Task: estimate the HISS result for a (010)-oriented surface of orthorhombic ZrTi₂SiO₈ in Cmmm (9.7 Å film).
Answer: VBM depth below vacuum 8.47 eV